- SrCa3MgIn3 (R-3m), R-3m order with 50% unlike pairs: HSE06 calculated band gap 0.00 eV
- IrCo₂ (P3̄m1), +2.4% (0001) biaxial strain: LDA density of states within about 0.4 eV of the Fermi level 1.378 states/eV per atom, largest spin moment on one atom 1.526 μB
- Mo₃Nb₇ (C2/m): r2SCAN+rVV10 calculated band gap 0.00 eV
- Hf5TaAg2 (P-4m2), +2.4% uniaxial strain along [001]: HSE06 density of states within about 0.2 eV of the Fermi level 0.670 states/eV per atom, energy relative to the unstrained cell 7.448 meV/atom, uniaxial stress, positive in tension 4.823 GPa
- ScMnGe (P4/nmm): LDA density of states within about 0.2 eV of the Fermi level 0.821 states/eV per atom, spin polarisation near the Fermi level -14.54 %, shear modulus (Hill average) 60.20 GPa, Young's modulus (Hill average) 155.2 GPa, elastic constant C11 159.9 GPa, elastic constant C12 114.1 GPa
- CaAuZn (Pnma): HSE12s+SOC calculated band gap 0.00 eV
- C₄H₆O₂Te₂ (P1̄): rVV10 bulk modulus 12 GPa
- Ru₃Mo₃Ni₂ (P4mm): PBEsol (remark: without LO-TO splitting) highest zone-center phonon 242 cm-1
- Ta₂Re₂S₇Te (P3m1): vdW-DF3-opt1 formation energy -0.76 eV/atom
- Ga (R-3m), -1.5% biaxial strain in the (0001) plane: PBEsol (remark: doubtful) energy relative to the unstrained cell 3.642 meV/atom
- YInCl6 (C2): PBEsol0 calculated band gap 5.66 eV
- CaS2 (Pa-3): HSE06+D3(BJ) calculated band gap 3.83 eV
- NbAg (P4/nmm): r2SCAN elastic constant C13 96.56 GPa, elastic constant C33 200.4 GPa, elastic constant C44 67.49 GPa, Poisson's ratio (Hill average) 0.343
- CoNiZrSi₂ (F222): PET-OMat-S (machine-learned potential) (remark: without LO-TO splitting) highest zone-center phonon 475 cm-1
- NaLiPb2S3 (Cm): HSE12s+SOC volume 26.2 Å³/atom
- KSeO₄ (P1̄), +1.5% [100] uniaxial strain: r2SCAN electron effective mass 1.66 m_e